Computed values

formula & symmetry & system & method & remark & surface energy [J/m²] \\
\hline
trigonal Co3 Si5 Zn1 & P3m1 & (11-20) surface plane, d$_{slab}$ = 5.7 Å & WC & doubtful: it includes the strain energy of another functional's geometry & 1.90 \\
Al2PSb & P3m1 & (11-20) surface, 4.1 Å film & PBE+D3(BJ) & doubtful: it includes the strain energy of another functional's geometry & 0.66 \\
K2S & Fm-3m & (111) surface, 8.6 Å film & LAK & doubtful: it includes the strain energy of another functional's geometry & 0.23 \\
rhombohedral Al2 C1 Te1 & R3m & (11-20) surface plane, d$_{slab}$ = 10.8 Å & SevenNet-l3i5 (machine-learned potential) & - & 0.46 \\